Computed values

* the reaction SiH2OH* → SiH2* + OH* on Mo(111): optB88-vdW//rev-vdW-DF2 (remark: not checked against measurements) reaction energy E_rxn, non-interacting separate adsorbates -0.13 eV